DFT results

[r2SCAN] Sc6ZrS8 (Fm-3m): states at the Fermi level per eV per atom of its element (Sc 3d) = 0.75, states at the Fermi level per eV per atom of its element (Zr 4d) = 1.63, states at the Fermi level per eV per atom of its element (S 3p) = 0.074
[r2SCAN] orthorhombic scandium tin selenide Sc3SnSe2 (Immm): states at the Fermi level per eV per atom of its element (Sc 3d) = 0.62, states at the Fermi level per eV per atom of its element (Sn 5s) = 0.004, states at the Fermi level per eV per atom of its element (Sn 5p) = 0.16, states at the Fermi level per eV per atom of its element (Se 4p) = 0.051
[r2SCAN] UNi4P2 (P42/mnm): states at the Fermi level per eV per atom of its element (U 6d) = 0.33, states at the Fermi level per eV per atom of its element (U 5f) = 1.12, states at the Fermi level per eV per atom of its element (Ni 3d) = 0.71, states at the Fermi level per eV per atom of its element (P 3p) = 0.31
[r2SCAN+U+rVV10] monoclinic CuIBr (P2_1/c): states at the Fermi level per eV per atom of its element (Cu 3d) = 0.69, states at the Fermi level per eV per atom of its element (I 5p) = 0.41, states at the Fermi level per eV per atom of its element (Br 4p) = 0.79
[r2SCAN] tetragonal W-Pt-Zn compound WPt12Zn3 (P4/mmm): states at the Fermi level per eV per atom of its element (W 5d) = 1.07, states at the Fermi level per eV per atom of its element (Pt 5d) = 0.81, states at the Fermi level per eV per atom of its element (Zn 3d) = 0.013
[r2SCAN] monoclinic Ca-Ni-Zn compound Ca8NiZn2 (C2/m): states at the Fermi level per eV per atom of its element (Ca 3d) = 0.58, states at the Fermi level per eV per atom of its element (Ni 3d) = 0.14, states at the Fermi level per eV per atom of its element (Zn 3d) = 0.004
[r2SCAN] monoclinic La-Pt-Al compound LaPt2Al3 (C2/m): states at the Fermi level per eV per atom of its element (La 5d) = 0.70, states at the Fermi level per eV per atom of its element (La 4f) = 0.085, states at the Fermi level per eV per atom of its element (Pt 5d) = 0.20, states at the Fermi level per eV per atom of its element (Al 3p) = 0.37
[r2SCAN] La2Ga2Si (Cmcm): states at the Fermi level per eV per atom of its element (La 5d) = 0.67, states at the Fermi level per eV per atom of its element (La 4f) = 0.064, states at the Fermi level per eV per atom of its element (Ga 4s) = 0.015, states at the Fermi level per eV per atom of its element (Ga 4p) = 0.30, states at the Fermi level per eV per atom of its element (Si 3p) = 0.12
[r2SCAN] tetragonal Sc-Rh-Cu compound Sc3Rh2Cu (P4/mmm): states at the Fermi level per eV per atom of its element (Sc 3d) = 0.46, states at the Fermi level per eV per atom of its element (Rh 4d) = 0.22, states at the Fermi level per eV per atom of its element (Cu 3d) = 0.13
[r2SCAN] CoIr (C2/m): states at the Fermi level per eV per atom of its element (Co 3d) = 0.96, states at the Fermi level per eV per atom of its element (Ir 5d) = 0.74
[r2SCAN] rhombohedral Y-Ni-Pd compound Y3Ni8Pd (R3m): states at the Fermi level per eV per atom of its element (Y 4d) = 0.50, states at the Fermi level per eV per atom of its element (Ni 3d) = 0.82, states at the Fermi level per eV per atom of its element (Pd 4d) = 0.25
[r2SCAN+rVV10] orthorhombic Rb2Pt3CmS6 (Fmmm): states at the Fermi level per eV per atom of its element (Pt 5d) = 0.26, states at the Fermi level per eV per atom of its element (Cm 6d) = 0.028, states at the Fermi level per eV per atom of its element (Cm 5f) = 0.065, states at the Fermi level per eV per atom of its element (S 3p) = 0.18